Simulation summary

transition-state theory on HSE06-D3(BJ)//r²SCAN+rVV10 (no better than guessing on published processes) gives the initial uptake of MoF6 with no inhibitor on amorphous MoO3 with 4.1 OH per nm² (a model of molybdenum's native oxide) versus amorphous Si3N4 with 4.3 NH2 and 4.3 NH per nm² (10 Pa precursor partial pressure) (remark: r2SCAN+rVV10 missed its lab check on sticking probabilities; first steps on ideal surfaces, not a film's selectivity; one patch of a glass that a learned potential made; the limits are for a further step that takes 1 s or no time; the slab has a lower form; this approach missed its lab check on selectivity; uptake on oxidised Mo is rough) a lower limit of log10 of the uptake rate on oxidised Mo over that on Si3N4 (250 °C) of -11.2, a lower limit of log10 of the uptake rate on oxidised Mo over that on Si3N4 (400 °C) of -8.4, a lower limit of log10 of the uptake rate on oxidised Mo over that on Si3N4 (550 °C) of -6.6, a upper limit of log10 of the uptake rate on oxidised Mo over that on Si3N4 (250 °C) of -6.5, a upper limit of log10 of the uptake rate on oxidised Mo over that on Si3N4 (400 °C) of -4.6 and a upper limit of log10 of the uptake rate on oxidised Mo over that on Si3N4 (550 °C) of -3.3.